hexagonal La₂O₃ in P3̄m1, trigonal, complex of substitutional Y on the La site and substitutional Y on the La site, in its lowest form at each charge | r²SCAN (remark: the supercell may bias an open shell's anisotropy; not checked against measurements) | lowest principal elastic dipole moment at charge +1 and EF = Ev (positive sign: defect expands the lattice) -13.1 eV | elastic dipole tensor, middle principal component, q = +1, EF at VBM, positive if the defect expands the lattice -9.2 eV | maximum eigenvalue of the elastic dipole tensor Pij for q = +1 and EF = E_VBM (positive = expansive) -6.0 eV
NiSi in Pnma, orthorhombic, P at an interstitial site, another low site, P takes a site of Ni and pushes that atom out, P next to 3 Ni and 4 Si, host Ni displaced off the lattice sites, 0.54 Å from the nearest ideal Ni site | r²SCAN | QTAIM atomic charge q(P) -1.30 e | volume of the P atom's Bader basin 16.7 Å³
substitutional C on an O site near the amorphous SiO₂/amorphous InGaZnO₄ interface, 6.4 Å into the amorphous InGaZnO4 from interface 2 | TASK (remark: one site in one model; one charge is only metastable; the glass itself may hold the carrier; includes a wider rearrangement of the stack; an unsure charge correction; the same calculation in HSE06 missed its lab check) | defect level (+5/+4) above EV of a-InGaZnO₄ -0.26 eV | defect level (+4/+3) above EV of a-InGaZnO₄ 2.81 eV
amorphous In-Ga-O with In:Ga = 2:1, O atom (bonded to 2 In and 1 Ga; to 3 In and 1 Ga without the defect; 2.95 Å from the defect) at an O vacancy (charge +2; the missing O was bonded to 1 In and 2 Ga; nearest metals Ga at 2.6 Å, In at 2.7 Å, In at 2.9 Å, Ga at 2.9 Å and Ga at 3.5 Å) | r²SCAN (remark: such values missed their lab check; a learned potential made the glass; includes a lasting rearrangement of the glass) | C_Q(¹⁷O) 5.10 MHz | EFG asymmetry parameter η 0.81
SiO₂ on biaxially strained Si₀.₅Ge₀.₅(001) (in-plane lattice constant of Si), Si dangling bond (backed by two Si and one Ge, a centre of the Pb family) with added F near the interface, 0.9 Å into the Si0.5Ge0.5 from interface 1 | HSE (remark: one site in one model; the passivant doesn't stay bonded at the defect; the defect moves or rebonds away from this site; its rebonding leaves an atom further out short of a bond; its depth differs with its charge) | M_tot (spin) for charge state -2 0.00 Bohr magnetons | shortest bond length of the F atom, to Si, charge state -2 1.589 Å | IAO-based partial atomic charge on F at total charge -2 -0.54 e
wurtzite AlN in P6₃mc, hexagonal, complex of substitutional Li on the Al site and substitutional C on the N site, charge 0, spin 1/2, about Cs symmetry, nucleus: Al with 4 N at 1.86 to 2.04 Å, 3.21 Å from the atom with the most spin, mean of 2 alike | HSE (remark: this charge is never the stable one) | quadrupole coupling constant CQ(²⁷Al) 7.84 MHz | EFG asymmetry parameter η 0.79 | atomic spin population (Voronoi partitioning) 0.016 electrons | s-orbital spin population in the atom's PAW sphere 0.003 electrons | site-projected net spin of p character (PAW sphere) 0.007 electrons | atomic d spin population ρd (PAW sphere) 0.002 electrons
alpha-Al₂O₃, complex of an O interstitial and substitutional Si on the Al site, charge 0, spin 1/2, about C1 symmetry, nucleus: O with 3 Al at 1.85 to 2.16 Å and 2 O at 1.89 to 2.08 Å, part of the defect and with the most spin | HSE (remark: this charge is never the stable one) | site-projected net spin of p character (PAW sphere) 0.431 electrons
amorphous In-Ga-Zn oxide (In:Ga:Zn = 2:1:2), O atom (neighbours Ga at 1.84 Å (which has 4 O), Ga at 1.85 Å (4 O), Zn at 1.98 Å (4 O)), defect-free, quenched sample 7 | HSE06 ΔSCF on r2SCAN geometries (remark: not checked against measurements; a learned potential made the glass) | O 1s XPS binding energy shift vs. the mean over O atoms in the defect-free film 0.72 eV
amorphous Si3N4 with 4.3 F and 4.3 NH per nm², intact adsorbed AlCl3, coverage 0.86 per nm² | r2SCAN on r2SCAN+rVV10 geometries (remark: one small patch, and a learned potential made the glass; the surface is metastable, as it has a lower form) | change in the vacuum energy level from the adsorbate-free to the adsorbate-covered surface 1.42 eV
dangling bond of O3≡Ge• type near the Ge(001)/GeO₂ interface, 3.7 Å into the amorphous GeO2 from interface 2, total charge 0, reaction: Ge-H + HCl → Ge-Cl + H2 | r2SCAN+rVV10 (remark: one path at one site in one model; an end point may not be fully relaxed; not checked against measurements) | TS energy vs. isolated neutral passivated site + HCl(g) 1.92 eV | FS energy vs. lone neutral passivated center and HCl(g) -0.09 eV | reaction energy from isolated reactants to isolated products -0.22 eV
dissociation of adsorbed SiBrI₃ into adsorbed SiI₃ and Br on Mo/Si-terminated tetragonal MoSi₂(110) | rev-vdW-DF2 (remark: not checked against measurements) | energy change of the surface reaction, each species adsorbed on its own -0.66 eV
amorphous oxide with a metal composition of In:Ga:Zn = 3:1:2, O atom (bonded to 2 Ga and 1 Zn; 3.07 Å from the defect) at an O vacancy holding two H (charge 0; as two H on metals; the missing O was bonded to 2 In, 1 Ga and 1 Zn; nearest metals In at 2.0 Å, In at 2.2 Å, Ga at 2.3 Å, Zn at 2.8 Å and Ga at 3.3 Å) | r²SCAN (remark: such values missed their lab check; a learned potential made the glass; includes a lasting rearrangement of the glass) | C_Q(¹⁷O) 5.66 MHz | EFG asymmetry parameter η 0.80
gaseous Zn(dmae), name: (2-dimethylaminoethoxo)zinc | G0W0@ωB97X-D3(BJ)//ωB97X-D3(BJ) (remark: not checked against measurements) | ionization energy of occupied level 13, counted from the highest, degenerate levels grouped 15.0 eV | ionization energy of occupied level 14, counted from the highest, degenerate levels grouped 16.0 eV | ionization energy of occupied level 15, counted from the highest, degenerate levels grouped 16.0 eV | ionization energy of occupied level 16, counted from the highest, degenerate levels grouped 16.2 eV | ionization energy of occupied level 17, counted from the highest, degenerate levels grouped 16.5 eV | ionization energy of occupied level 18, counted from the highest, degenerate levels grouped 16.5 eV
the reaction NH2* → NH* + H* on Si-terminated Mo5Si3(110) | harmonic transition-state theory on rev-vdW-DF2 (remark: this method missed its lab check on barriers) | log10 kf(200 °C) in s⁻¹ 0.6 | log10 kf(300 °C) in s⁻¹ 2.7 | log10 kf(400 °C) in s⁻¹ 4.3 | log10 of the reverse reaction rate per site in s⁻¹ at unit coverages and 300 °C -0.1
bare Pt(111), ordered monolayer of the carboxylic acid C13H23F3O2 (R-COOH → RCOO* + ½ H2, R = 12,12,12-trifluorododecyl), 3.75 molecules per nm², 1 per cell | rev-vdW-DF2 (remark: this kind of calculation missed its lab check) | ML thickness (top atom of uncoated substrate to top atom of film, leaving out H) 14.6 Å
monoclinic HfO₂, complex of a vacancy on the O sublattice and substitutional N on the O site, on the O site with 3 Hf neighbours at a mean 2.08 Å and the O site with 3 Hf neighbours at a mean 2.08 Å, net spin 0 μB at charge +3 and 1 μB at charge +2, in a metastable form at charge +2 | r²SCAN (remark: one charge is never the lowest (negative U); the host also self-traps holes; such energies were too low in their lab check) | vertical optical emission energy, defect to valence band, charge +2 before capture 1.78 eV | vertical hole photoionization energy of the defect in charge state +3 4.05 eV
hydroxylated m-ZrO₂(1̄11) (4.5 bridging OH/nm²) after adsorption of 3.0 HCl/nm², 1.33 nm² cell | r2SCAN+rVV10 (remark: a rebuilt layer, which a real surface needn't reach) | average Bader charge on added H atoms coordinated to 1 O 0.62 e | mean bonded H-O interatomic distance, added H attached to 1 O 0.978 Å
Mo₂C in Pbcn, orthorhombic, vanadium at an interstitial site | RPBE on r2SCAN geometries (remark: not checked against measurements) | solution energy of V relative to bulk V 4.04 eV
C-substituted AlSb (F-43m, 1.56% C occupancy on the Sb site, 2.7×10²⁰ cm⁻³), periodic array of neutral dopants, at the undoped r2SCAN+rVV10 lattice, no spin-orbit coupling | TASK on r2SCAN geometries (remark: not checked against measurements) | energy separation of the L valley from the lowest conduction band minimum in the undoped crystal 0.373 eV | dopant-induced change in the L-valley offset from the conduction band edge 0.033 eV | CBM-referenced Gamma-valley energy of the dopant-free host 0.956 eV | change from undoped to doped in the band-edge-referenced energy of the conduction valley at k = 0 0.024 eV
In₂O₃ in the amorphous state, O atom (bonded to 4 In; 3.11 Å from the defect) at two interstitial H from a split H2 (charge 0; as one H on metal and a hydroxyl; the metals nearest to either H are In at 1.7 Å, In at 2.7 Å, In at 2.8 Å, In at 2.9 Å and In at 3.2 Å) | r²SCAN (remark: not checked against measurements; a learned potential made the glass; includes a lasting rearrangement of the glass; with the core hole its sign may differ) | O 1s BE shift (initial state only) vs. mean O BE of the defect-free film 0.24 eV | O 1s binding energy shift without final-state effects, relative to the same atom in the absence of the defect -0.06 eV
clean rutile TiO₂(110), ordered monolayer of the phosphonic acid C4H11O3P (R-PO(OH)2 → RPO3H* + H*, R = butyl, H* on a surface anion) | r2SCAN+rVV10 on rev-vdW-DF2 geometries (remark: not checked against measurements; sensitive to the slab's thickness; a small difference, which magnifies errors; at one density or more, protons moved, so the layer isn't quite the equation's product) | differential reaction energy per molecule from 2.61 to 3.49 molecules/nm² (negative = favorable) -1.9 eV
β-Ga₂O₃, complex of substitutional Zn on the Ga site and substitutional Ca on the Ga site, charge -1, spin 1/2, on the Ga site with 4 O at a mean 1.84 Å and the Ga site with 6 O at a mean 2.00 Å, about C1 symmetry, nucleus: O with 3 Ga at 1.87 to 2.00 Å, 2.5 Å from the atom with the most spin | r2SCAN on HSE06 geometries (remark: in a test radical the isotropic part was over 25% off the all-electron value) | Fermi contact hyperfine coupling a_iso of ¹⁷O -39.2 MHz | ¹⁷O anisotropic HFCC A_aniso (A∥ = A_iso + 2A_aniso) -26.3 MHz
cleavage of the Si–O bond by aqueous F⁻ in the Si(OSiH₃)(OH)₂-OSiH₃ cluster model of SiO₂, 2 further explicit waters, etchant at 1 mol/L, associative path | ωB97M-V/SMD//B3LYP-D4 (remark: this method missed its lab check) | electronic complexation energy (reactant complex minus separated reactants) -62.5 kJ mol⁻¹ | electronic energy of the Si–F bond-forming first transition state with respect to the separated reactants -52.7 kJ mol⁻¹ | ΔEel(separated reactants → intermediate adduct) -66.7 kJ mol⁻¹ | electronic energy change from the isolated reactants to transition state 2 (Si-O bond dissociation) -21.0 kJ mol⁻¹ | electronic energy of the product complex relative to the isolated reactants -48.0 kJ mol⁻¹
the second transition state in the aqueous cleavage of the Si-O bond of Si(OH)3-OC2H5 (a cluster model of deposited SiO2) by HF, 3 further explicit waters, etchant at 1 mol/L, associative path; at this point: 2 H transfers | ωB97M-V/SMD//B3LYP-D4 | Si–O(leaving group) Wiberg bond index 0.53 | net atomic charge of the silicon centre from intrinsic atomic orbitals 1.90 e | IAO charge on the leaving O -0.72 e
reaction MoCp(CO)2(NO)* → Mo(CO)2(NO)* + (Cp)* on Mo(110) precovered with 6.8 O per nm², 1.75 nm² cell | r2SCAN+rVV10//rev-vdW-DF2 (remark: the same calculation in rev-vdW-DF2 missed its lab check on clean surfaces' barriers; DFT didn't follow the whole path; the saddle is mainly another motion than the bond's breaking) | transition-state energy relative to the gas-phase reactant -2.42 eV
gaseous SnF4(OMe2), name: (dimethyl ether)tetrafluorotin | G0W0@ωB97X-D3(BJ)//ωB97X-D3(BJ) | ionization energy of occupied level 1, counted from the highest, degenerate levels grouped 12.6 eV
rutile SnO2 in P42/mnm, Co on Sn's site, net spin 2 μB at charge +1 and 1 μB at charge 0 | r²SCAN (remark: the spin is unsure; one charge would lose its carrier to a band; such barriers missed their lab check, and real ones can be far lower) | classical barrier to electron trapping by the defect in charge state +1, from configuration-coordinate curves 0.69 eV | Eb,p (classical, CC diagram, q = 0 before capture) 0.16 eV
quartz (SiO₂) in P3₂21, trigonal, complex of substitutional N on the O site and substitutional C on the O site, in its lowest form at each charge | DD-r2SCAN (remark: depends on the cell's size; not checked against measurements) | lowest principal elastic dipole moment at charge +1 and EF = Ev (positive sign: defect expands the lattice) -13.9 eV | elastic dipole tensor, middle principal component, q = +1, EF at VBM, positive if the defect expands the lattice -3.9 eV | maximum eigenvalue of the elastic dipole tensor Pij for q = +1 and EF = E_VBM (positive = expansive) 1.6 eV
near-interface P–H complex (P on the Si site) in HfO₂/Si(001), 8.5 Å into the Si from interface 1, the upper (001) face of Si against HfO2 | HISS (remark: one site in one model; not checked against measurements) | detachment energy of hydrogen as a free atom, with the charge state staying at +1 0.60 eV
clean Ni(111), ordered monolayer of the phosphonic acid C2H7O3P (R-PO(OH)2 → RPO3H* + ½ H2, R = ethyl), 4.81 molecules per nm², 1 per cell | optB88-vdW on rev-vdW-DF2 geometries (remark: not checked against measurements; noisy by about 0.05 eV) | substrate work function before coating 5.38 eV
gas-phase ion-pair formation e⁻ + MoCl(NCMe)2 → MoCl(NCMe)⁻ (rearranged) + MeCN⁺ + e⁻, NCMe: acetonitrile | PBE0-D3(BJ)//ωB97X-D3(BJ) (remark: not checked against measurements) | thermochemical threshold Eth(0 K) 12.24 eV
Ni₃Si in Pm3̄m, cubic, substitutional Re on the Si site, rich limits set by the pure elements or spontaneous vacancies, ignoring other compounds | r²SCAN (remark: not checked against measurements) | heat of solution of bulk rhenium at the Ni-rich limit 0.64 eV | heat of solution of bulk rhenium at the Si-rich limit 2.38 eV